{"compound": "amorphous InGaZnO4 of low density (5.24 g/cm³)", "system": "Zn atom (bonded to 4 O; 2.85 Å from the defect) at interstitial H (charge +1; as a hydroxyl; nearest metals Ga at 2.4 Å, Ga at 2.5 Å, Zn at 2.9 Å, Zn at 3.1 Å and Ga at 3.2 Å)", "method": "DFT (r2SCAN)", "remark": "such values missed their lab check; a learned potential made the glass", "C_Q (e²qQ/h) of ⁶⁷Zn [MHz]": 21.2, "electric field gradient asymmetry parameter": 0.14}